Computed values

Q: What does PBEsol + Boltzmann transport with a constant mean free path give for Ir3Ge7-type molybdenum antimonide (relaxed using the r2SCAN functional) (remark: the same calculation in r2SCAN missed its lab check)?
A: The ordinary low-field Hall coefficient R<sub>H</sub> at 295 K (negative for electrons) is 1.39 ×10⁻¹⁰ m³/C.

Task: estimate the LAK + Boltzmann transport with a constant relaxation time result for WAl<sub>4</sub> in #8 (after r2SCAN structural relaxation, unit cell with c < a < b) (remark: the same calculation in r2SCAN missed its lab check on Hall coefficients for a constant mean free path; the mean Hall coefficient's sign depends on the scattering that is assumed; so anisotropic that a polycrystal's value can lie far from the mean).
Answer: ordinary ⟨R<sub>H</sub>⟩ (295 K, B → 0, orientation average) -5.42 ×10⁻¹⁰ m³/C

Q: What does LAK + Boltzmann transport with a constant mean free path give for LaZn<sub>5</sub> in #191 (relaxed using the r2SCAN functional) (remark: the same calculation in r2SCAN missed its lab check)?
A: The initial slope dρ_H/dB of the ordinary Hall resistivity for B ∥ a at 295 K (negative if electron-like) is 1.80 ×10⁻¹⁰ m³/C, the ordinary part of the weak-field Hall coefficient at 295 K for H//c (R<sub>H</sub> < 0 if electron-like) is 6.41 ×10⁻¹⁰ m³/C and the ordinary ⟨R<sub>H</sub>⟩ (295 K, B → 0, orientation average) is 3.34 ×10⁻¹⁰ m³/C.

Task: estimate the PBEsol + Boltzmann transport with a constant relaxation time result for Ir<sub>3</sub>Sn<sub>7</sub> in #229 (relaxed using the r2SCAN functional) (remark: the same calculation in r2SCAN missed its lab check on Hall coefficients for a constant mean free path).
Answer: ordinary low-field Hall coefficient R<sub>H</sub> at 295 K (negative for electrons) 81.3 ×10⁻¹⁰ m³/C

Task: estimate the LAK + Boltzmann transport with a constant relaxation time result for Ba<sub>3</sub>Pt<sub>4</sub>Al<sub>4</sub> in #63 (r2SCAN-relaxed structure, b < a < c) (remark: the same calculation in r2SCAN missed its lab check on Hall coefficients for a constant mean free path).
Answer: initial slope dρ_H/dB of the ordinary Hall resistivity for B ∥ a at 295 K (negative if electron-like) -8.02 ×10⁻¹⁰ m³/C, ordinary Hall coefficient for B ∥ b and ω<sub>cτ</sub> ≪ 1 at 295 K (R<sub>H</sub> < 0 for electrons) -9.41 ×10⁻¹⁰ m³/C, ordinary part of the weak-field Hall coefficient at 295 K for H//c (R<sub>H</sub> < 0 if electron-like) 1.29 ×10⁻¹⁰ m³/C and ordinary ⟨R<sub>H</sub>⟩ (295 K, B → 0, orientation average) -5.38 ×10⁻¹⁰ m³/C

Task: estimate the r²SCAN + Boltzmann transport with electron-phonon scattering result for CsCl-type ScRh (remark: this method missed its lab check on Hall coefficients for a constant mean free path; may not be converged).
Answer: ordinary low-field Hall coefficient R<sub>H</sub> at 295 K (negative for electrons) 1.67 ×10⁻¹⁰ m³/C and μ<sub>Hall</sub> (T = 295 K, e-ph scattering only) 46 cm2/V·s

Q: What does LAK + Boltzmann transport with a constant relaxation time give for BaIrP in #198 (relaxed using the r2SCAN functional) (remark: the same calculation in r2SCAN missed its lab check on Hall coefficients for a constant mean free path)?
A: The ordinary low-field Hall coefficient R<sub>H</sub> at 295 K (negative for electrons) is 11.6 ×10⁻¹⁰ m³/C.

Q: What does r²SCAN with spin–orbit coupling + Boltzmann transport with a constant relaxation time give for Pd<sub>5</sub>CdP in #123 (relaxed using the r2SCAN functional) (remark: the same calculation in r2SCAN missed its lab check on Hall coefficients for a constant mean free path; the mean Hall coefficient's sign depends on the scattering that is assumed)?
A: The initial slope dρ_H/dB of the ordinary Hall resistivity for B ∥ a at 295 K (negative if electron-like) is 0.742 ×10⁻¹⁰ m³/C, the ordinary part of the weak-field Hall coefficient at 295 K for H//c (R<sub>H</sub> < 0 if electron-like) is -2.40 ×10⁻¹⁰ m³/C and the ordinary ⟨R<sub>H</sub>⟩ (295 K, B → 0, orientation average) is -0.305 ×10⁻¹⁰ m³/C.